Calculated properties

crystal, system, functional, remark, result
(0001) surface of β-Si₃N₄ terminated by NH₂ (6.0 nm⁻²) and NH (6.0 nm⁻²), "etch step (*N)2(*NH)SiCl + HCl(g) + H2O(g) → (*N)(*NH)SiCl2 + *NH + H2O(g) (HCl breaking the Si-N back bond (to *N), with H2O as the proton's relay), 1.50 nm² slab model", HSE06-D3(BJ)//r2SCAN+rVV10, not checked against measurements; a proton is already shared or passed in the adsorbed state, ΔE_ads of the co-adsorbed reactant pair (negative if favorable) -1.80 eV
amorphous SiO₂ with a free OH density of 1.4 nm⁻², "etch step (*O)3Si(OH) + HF(g) + NH3(g) → (*O)2SiF(OH) + *OH + NH3(g) (HF breaking the Si-O back bond, with NH3 as the proton's relay), at the silicon atom originally bound to oxygen at 1.62, 1.64, 1.64 and 1.66 Å, with the 1.66 Å bond being cleaved, 1.45 nm² slab model", HSE06-D3(BJ)//r2SCAN+rVV10 with a ωB97M-V cluster correction, "not checked against measurements; one patch of a glass that a learned potential made; one site of one small amorphous model; the surface is metastable, as it has a lower form", ΔE_ads of the co-adsorbed reactant pair (negative if favorable) -2.00 eV; overall reaction energy (isolated reactants to isolated products) -2.13 eV; energy of the adsorbed products relative to the separated reactants -2.81 eV; E_des of the gaseous product 0.67 eV